Calculated properties

SiH4 on F-precovered Mo(321) (10.8 F/nm²) (supercell area of 1.11 nm²) was studied in r²SCAN+rVV10//rev-vdW-DF2 (remark: the same calculation in rev-vdW-DF2 missed its lab check on clean surfaces; the layer rearranges into a higher form than its reference, and a lower one may exist; an adsorbed state may be short-lived; it may split as it lands), where its adsorption energy E_ads (negative = bound) equals -0.96 eV.
Within RPBE//rev-vdW-DF2, I(ads) on Rh(111) with an existing PF3 coverage of 3.0 nm⁻² (supercell area of 1.01 nm²) (remark: the same calculation in rev-vdW-DF2 missed its lab check on clean surfaces) is found to have an adsorption energy E_ads (negative = bound) of -2.50 eV and an adsorption energy relative to that on the clean surface (positive = destabilized) of 0.14 eV.